| formula | symmetry | functional | result |
|---|---|---|---|
| Y-Cu-Au compound YCu5Au7 | Imm2 | r²SCAN | Bader volume averaged over Y sites 14.6 Å³; Bader volume averaged over Cu sites 11.5 Å³; Bader volume averaged over Au sites 19.7 Å³ |
| barium gold phosphide BaAuP | P213 | r2SCAN+rVV10 | Bader volume averaged over Ba sites 26.8 Å³; Bader volume averaged over Au sites 27.1 Å³; Bader volume averaged over P sites 22.6 Å³ |
| Ca-La-Ag compound Ca2LaAg4 | Immm | r²SCAN | Bader volume averaged over Ca sites 16.3 Å³; Bader volume averaged over La sites 24.6 Å³; Bader volume averaged over Ag sites 31.4 Å³ |
| hafnium tantalum nitride Hf4TaN4 | I4/m | r²SCAN | Bader volume averaged over Hf sites 12.2 Å³; Bader volume averaged over Ta sites 17.9 Å³; Bader volume averaged over N sites 11.5 Å³ |
| Ti-Cu-Ga compound Ti12CuGa3 | P4/mmm | r²SCAN | Bader volume averaged over Ti sites 13.9 Å³; Bader volume averaged over Cu sites 21.4 Å³; Bader volume averaged over Ga sites 22.9 Å³ |
| tantalum vanadium carbide TaV5C6 | C2/m | r²SCAN | Bader volume averaged over Ta sites 9.9 Å³; Bader volume averaged over V sites 7.5 Å³; Bader volume averaged over C sites 10.7 Å³ |
| rubidium chlorochromate | P21/c | r²SCAN | Bader volume averaged over Rb sites 25.9 Å³; Bader volume averaged over Cr sites 7.8 Å³; Bader volume averaged over Cl sites 34.3 Å³; Bader volume averaged over O sites 18.1 Å³ |
| CdCN3H6I3 | Cc | r2SCAN+rVV10 | Bader volume averaged over Cd sites 21.9 Å³; Bader volume averaged over C sites 4.5 Å³; Bader volume averaged over N sites 17.6 Å³; Bader volume averaged over H sites 3.7 Å³; Bader volume averaged over I sites 51.0 Å³ |
| Ca3Ag4In4 | Immm | r²SCAN | Bader volume averaged over Ca sites 15.7 Å³; Bader volume averaged over Ag sites 28.7 Å³; Bader volume averaged over In sites 26.7 Å³ |
| C4H10N4O2 | P-1 | r2SCAN+rVV10 | Bader volume averaged over C sites 5.9 Å³; Bader volume averaged over H sites 4.2 Å³; Bader volume averaged over O sites 17.1 Å³; Bader volume averaged over N sites 15.2 Å³ |
| TiRhCu | C2/c | r²SCAN | Bader volume averaged over Ti sites 9.5 Å³; Bader volume averaged over Rh sites 18.6 Å³; Bader volume averaged over Cu sites 13.4 Å³ |
| C2H4N6O | Pnn2 | r2SCAN+rVV10 | Bader volume averaged over C sites 5.8 Å³; Bader volume averaged over H sites 3.4 Å³; Bader volume averaged over O sites 17.9 Å³; Bader volume averaged over N sites 13.2 Å³ |
| Ag2InTeSe4 | I-4m2 | r²SCAN | Bader volume averaged over Ag sites 19.7 Å³; Bader volume averaged over In sites 18.3 Å³; Bader volume averaged over Te sites 24.1 Å³; Bader volume averaged over Se sites 26.1 Å³ |
| Cr-Zn-Al compound CrZnAl2 | P4/mmm | r²SCAN | Bader volume averaged over Cr sites 14.3 Å³; Bader volume averaged over Zn sites 16.9 Å³; Bader volume averaged over Al sites 13.3 Å³ |
| K3CmSb2O6 | P-3m1 | r²SCAN | Bader volume averaged over K sites 19.8 Å³; Bader basin volume averaged over Cm sites 17.2 Å³; Bader volume averaged over Sb sites 26.7 Å³; Bader volume averaged over O sites 17.2 Å³ |
| yttrium phosphate | P21/c | r²SCAN | Bader volume averaged over Y sites 12.2 Å³; Bader volume averaged over P sites 2.7 Å³; Bader volume averaged over O sites 13.3 Å³ |